First-principles data

DFT-r2SCAN run on Y6TeO12 (R-3, no. 148) finished: ρ_calc = 5.49 g/cc, E_hull (compound itself excluded from the hull) = -42 meV/atom, E_coh per atom = 6.62 eV per atom
DFT-r2SCAN run on barium bismuth oxide BaBi2O6 (P-31m, no. 162) finished: lattice thermal conductivity along the a axis at 300 K from the Boltzmann transport equation with r2SCAN = 4.95 W/m·K, r2SCAN lattice thermal conductivity κL in the b direction at 300 K from the phonon Boltzmann equation = 4.95 W/m·K, lattice thermal conductivity along the c axis at 300 K (BTE, r2SCAN) = 2.60 W/m·K, phonon mean free path at 50% cumulative lattice thermal conductivity at 300 K (BTE, r2SCAN) = 21.8 nm, isotopically pure average lattice thermal conductivity at 300 K (r2SCAN, BTE) = 4.17 W/m·K, four-phonon contribution to the total scattering rate of heat-carrying phonons at 300 K (BTE, r2SCAN) = 6.5 %
DFT-HSE06 run on MgGa2SiN4 (Pmn2_1, no. 31) finished: ΔEf = -0.90 eV per atom
r²SCAN+rVV10 run on copper cadmium gallium telluride CuCd2GaTe4 (I-42m, no. 121) finished: bulk modulus B = 49 GPa